| compound | space group | system | functional | energy of formation [eV/atom] |
|---|---|---|---|---|
| 2H-CuO$_2$Y | P6$_3$/mmc | - | DFT-r2SCAN | -2.59 |
| Bi2Se2S | R-3m | - | r2SCAN+rVV10 | -0.45 |
| rhombohedral As$_2$Ge$_4$Te$_7$ | R-3m | - | r2SCAN+rVV10 | -0.01 |
| Sc$_2$S$_{2.65}$Se$_{0.35}$ | Fddd | statistically disordered mixed crystal | DFT-r2SCAN | -2.17 |